Calculated properties

Cl_i in low-density a-InGaZnO4 (ρ = 5.24 g/cm³), EF at the CBM, referenced to ½Cl2 by HSE06 (relaxed in HSE06) (remark: a learned potential made the glass; not checked against measurements) -> standard deviation of the site-dependent formation energy for the charge state q = -1 0.30 eV